Simulation summary

At the GGA-PBEsol level, the (0001) facet of AlLa₂Pd₆ (space group R3̄m) (d_slab = 11.6 Å) shows a work function of 4.3 eV.